{"compound": "V2Co2SiGe", "space_group": "P-4m2", "method": "SCAN", "remark": "doubtful: it includes the strain energy of another functional's geometry", "energy of mixing from VCoSi and VCoGe in the F-43m structure [meV/atom]": 0.177}